Computed values

N_O defect in a-In-Zn-O (In/Zn = 1/5), at an O site originally bonded to Zn at 2.02 Å, Zn at 2.04 Å, Zn at 2.05 Å, In at 2.30 Å by HSE06 (relaxed in HSE06) (remark: a learned potential made the glass; not checked against measurements, and a related check on crystals missed; one site in one model) -> energy of reaction of ½N$_{2}$ with the oxygen vacancy of charge 0 to give a filled site of charge -1 (Fermi level at the bottom of the conduction band, negative if energetically favourable) 0.06 eV, energy of reaction of ½N$_{2}$ with the oxygen vacancy of charge +2 to give a filled site of charge -1 (Fermi level at the bottom of the conduction band, negative if energetically favourable) 0.22 eV